compound	functional	Hirshfeld charge of Ir in the first reactant [e]	length of the reacting N–H bond in the second reactant [Å]	Mayer bond order of the reacting N-H bond in the second reactant	q(N) (Hirshfeld, second reactant) [e]
gas-phase oxidative addition Ir(EtCp)(CO) + NH3 → IrH(EtCp)(NH2)(CO)	ωB97X-D3(BJ)	0.02	1.01	1.00	-0.33